Within r2SCAN on HSE06 geometries, a defect pair of substitutional carbon and nitrogen at an interstitial site (C_Si–N_i) in diamond cubic Si (charge 0, spin 1/2, about C1 symmetry, nucleus: Si with 4 Si at 2.35 to 2.37 Å, 5.09 Å from the atom with the most spin) is found to have an atomic spin population (Voronoi partitioning) of 0.019 electrons.